Formula  Case  Method  Remark  Strongest-binding-site segregation energy, relative to the most stable site in bulk Rh (negative if bound) [eV]
fcc Rh Σ5(001) twist GB with Ag solute  1.38 solute atoms/nm²  PBEsol  the same calculation in r2SCAN missed its lab check  -0.69